Calculated properties

Within optB86b-vdW, AlInGa2S4Se2 in #1 (ε_[010] = +2.4%, uniaxial) is found to have a computed band gap of 0.66 eV.

Within PBEsol, Cu2CdSiS2Te2 in #5 (ε_[001] = -2%, uniaxial) is found to have a volume of 22.5 Å³ per atom.

ScInAl2N4 in #166 (-1.2% isotropic strain within the (0001) plane) was studied in r2SCAN, where its lattice constant a equals 3.021 Å, its lattice constant c equals 30.20 Å, its density equals 5.631 g/cm³, its mean distance to the nearest neighbour equals 2.111 Å, its shortest distance from In to its first shell of neighbours equals 2.274 Å and its longest distance from In to its first shell of neighbours equals 2.274 Å.

Within PBEsol, RhGaS in #31 is found to have a lowest optical phonon at the zone centre (negative if imaginary) of 84.19 cm⁻¹.

Within PBEsol, Rb2TeO2F4 in I4/m is found to have an electron effective mass of 0.94 electron masses.

MgAgCl3 in R-3 was studied in r2SCAN+D3(BJ)-ATM, where its electron effective mass equals 0.36 electron masses.

Within CHGNet 0.3.0 (machine-learned potential), Ta5NbC4 in #83 (remark: without LO-TO splitting) is found to have a highest zone-center phonon of 562 cm⁻¹.

NbNiCuIn in #216 (lattice fixed to that of HfNiCuIn) was studied in r2SCAN, where its mean distance to the nearest neighbour equals 2.721 Å and its mean distance from the Nb site to its 8 nearest neighbours equals 2.721 Å.

CaPtSn2Si in #107 was studied in HSE06, where its formation energy equals -0.58 eV per atom.

TeSe3O8 in #40 (ε_[010] = -3%, uniaxial) was studied in HSE06+D3(BJ), where its volume equals 14.5 Å³ per atom.

In2Ga2S3Se in Cm (+3% biaxial strain in the (100) plane) was studied in rVV10, where its energy relative to the unstrained cell equals 12.01 meV/atom and its mean in-plane stress, positive in tension equals 2.360 GPa.

YAuO2 in #166 was studied in PBEsol, where its computed smallest direct gap equals 2.553 eV.

Within B1WC, ZrSn2S4Se2 in #156 is found to have a computed smallest direct gap of 2.094 eV.

Ta5Fe in #123 (+2.4% isotropic strain within the (100) plane) was studied in r2SCAN, where its lowest optical phonon at the zone centre (negative if imaginary) equals 62.10 cm⁻¹.

Within HSE06, LiZn2GaPb in #119 (lattice fixed to that of LiZn2GaAl) is found to have a computed band gap of 0.00 eV.

SrAgO2 in P4/mmm was studied in BEEF-vdW, where its elastic Debye temperature equals 356.6 K.

VRu2Zn in #123 (at 16 GPa) was studied in PBEsol, where its density of states within about 0.2 eV of the Fermi level equals 0.630 states/eV per atom and its mean Fermi velocity equals 3.695 10⁵ m/s.

AuPt3 in #139 was studied in r2SCAN, where its resistivity times mean free path, ρλ (in the basal plane) equals 6.743 10⁻¹⁶ Ω m² and its resistivity times mean free path, ρλ (along c) equals 7.039 10⁻¹⁶ Ω m².

Within LDA, TeSe2 in #5 (-2.25% isotropic strain within the (010) plane) (remark: doubtful: it relaxed to a cell whose proportions differ from the given one's by over 8%) is found to have a volume of 24.8 Å³ per atom.

CsKSe6At2 in R3 was studied in PBEsol (remark: without LO-TO splitting), where its highest zone-center phonon equals 256 cm⁻¹.

SrCaO2 in #141 (ε_[110] = -3%, uniaxial) was studied in rigid-ion Morse (force field), where its volume equals 15.1 Å³ per atom.

Sc2GaN3 in Pmmm was studied in PBEsol, where its formation energy equals -1.40 eV per atom.

La2PtAu in #123 was studied in PBEsol, where its formation energy equals -0.86 eV per atom.

Within WC, Hf2ZrGa3 in #65 is found to have a computed band gap of 0.00 eV.